According to r2SCAN on r2SCAN+rVV10 geometries, a C atom (bonded to 3 H and C; one of 3 alike) of intact adsorbed Sc(MeCp)3 on SiO$_2$(101) (α-cristobalite, single SiOH: 4.9 nm⁻²) (surface concentration Γ = 0.61 nm⁻²) (remark: partly dissociated, with a bond stretched by over 18%) has a Bader charge of C (ground state) of 0.04 e, a Bader charge of C (with the core hole, counting its charge) of -1.12 e, an adsorbate's gain of Bader electrons with the core hole (which overstates the charge transfer) of 0.06 and a range of the initial-state C 1s shifts over the like atoms (highest less lowest) of 0.38 eV.
At the r2SCAN on r2SCAN+rVV10 geometries level, a C atom (bonded to 2 H, O and C; one of 3 alike) of intact adsorbed (3-aminopropyl)triethoxysilane on Ru(0001), with a quarter layer of O in hcp hollows (2×2) (coverage 0.57 per nm²) shows a Bader charge of C (ground state) of 0.50 e and a range of the initial-state C 1s shifts over the like atoms (highest less lowest) of 0.16 eV.